First-principles data

Within r²SCAN with the RPA's correction, a neutral N vacancy in Si5O2N2 [P21] is found to have a nitrogen vacancy energy E_vac with the random-phase approximation (RPA) correction of 5.80 eV. Ga15Al16Ge2As31 [R3m, #160] was studied in r²SCANh, where its formation energy per atom equals -0.53 eV atom⁻¹. The (010) surface plane of Co6Pt2Si [Cmcm, #63] was studied in DFT (r2SCAN), where its work function φ equals 4.90 eV. Within r²SCAN+rVV10, AgTaWS4 [Cmcm] is found to have an atomic volume of 19.1 A^3/atom.